DFT results

| crystal | space group | theory | long-wavelength refractive index | optical permittivity ε_opt | refractive index at 589 nm | long-wavelength refractive-index anisotropy | birefringence at a wavelength of 589 nm | Abbe number Vd |
|---|---|---|---|---|---|---|---|---|
| monoclinic Rb3K2NpO6 | C2/m, no. 12 | r2SCAN shifted to the HSE06 gap | 1.80 | 3.24 | 1.85 | 0.017 | 0.019 | 24 |